Calculated properties

reaction Cu(hfac)2* → Cu(CF3C(O)CC(CF3)O)(hfac)* + H* on Al/Cu-terminated θ-CuAl2(101), hfac: hexafluoroacetylacetonate
functional: r²SCAN+rVV10//rev-vdW-DF2
remark: this method puts whole depositions too far uphill; a bond is so stretched that an adsorbate may be little more than its pieces; the surface itself rearranges
ΔEr (each adsorbed species calculated separately): 0.65 eV

the reaction Al(CH2CHCH2)(N(CH3)2)2* → Al(N(CH3)2)2* + CH2CHCH2* on Al-terminated Ni2Al3(10-11)
functional: optB88-vdW//rev-vdW-DF2
remark: this method puts whole depositions too far uphill
ΔEr (each adsorbed species calculated separately): -0.42 eV